| formula | symmetry | theory | remark | mean distance between the bismuth site and the 6 closest atoms [Å] |
|---|---|---|---|---|
| monoclinic Ba2BiTaO6 | C2/m, #12 | HSE06 hybrid DFT | - | 2.340 |
| Bi2Br4ICl | Cm | HSE06+D3 | - | 2.883 |
| monoclinic YPb2BiO6 | C2/m, #12 | r2SCAN meta-GGA | - | 2.105 |
| monoclinic Sc6BiAs2Se3 | C2/m, #12 | r2SCAN meta-GGA | - | 2.888 |
| monoclinic BiTeSe | C2/m, #12 | r2SCAN meta-GGA | doubtful: the cells may differ in a second way, such as a distortion that only some of them made, so their differences needn't come from the stated change | 3.144 |